Simulation summary

HSE06+SOC run on SrZn2WN4 (I-42m, tetragonal), positive charge carriers (holes) finished: (PF/τ)_max (300 K) = 17 ×10¹⁰ W/(m K² s), (PF/τ)_max (600 K) = 56 ×10¹⁰ W/(m K² s), (PF/τ)_max (900 K) = 81 ×10¹⁰ W/(m K² s)
r2SCAN+SOC run on Ca2MgO3 (Immm, orthorhombic), electrons as charge carriers finished: (PF/τ)_max (300 K) = 9.4 ×10¹⁰ W/(m K² s), (PF/τ)_max (600 K) = 32 ×10¹⁰ W/(m K² s), (PF/τ)_max (900 K) = 60 ×10¹⁰ W/(m K² s)
r2SCAN+SOC run on MgGeO3 (P2_1/m, monoclinic), electrons as charge carriers finished: (PF/τ)_max (300 K) = 2.6 ×10¹⁰ W/(m K² s), (PF/τ)_max (600 K) = 7.3 ×10¹⁰ W/(m K² s), (PF/τ)_max (900 K) = 13 ×10¹⁰ W/(m K² s)
HSE06+SOC run on Ca2CdAs2 (Cmc21), holes finished: (S²σ/τ)_max at T = 300 K subject to abs(S) ≥ 100 μV/K = 4.7 ×10¹⁰ W/(m K² s), (S²σ/τ)_max at T = 600 K subject to abs(S) ≥ 100 μV/K = 14 ×10¹⁰ W/(m K² s)